Q: What does HSE06 give for the La2O6VZn (11-20) surface (R-3) (11.1 Å film)?
A: The electron affinity χ is 3.22 eV.

Q: What does HSE06 give for neutral Pd_Zn (site 3 of 3) in Ga3La2PdZn4 (P-4m2) (30-atom cell, from the pure elements) (remark: doubtful: it includes the strain energy of another functional's geometry)?
A: The defect formation energy is -0.52 eV.

Q: What does r2SCAN give for the (100) surface of Ba4BiI5 (Immm) (7.7 Å film)?
A: The surface energy is 0.41 J m-2.

Task: estimate the optB86b-vdW result for the Co2Si3V (11-20) surface (R3m) (7.5 Å film) (remark: doubtful: it includes the strain energy of another functional's geometry).
Answer: surface energy 2.37 J m-2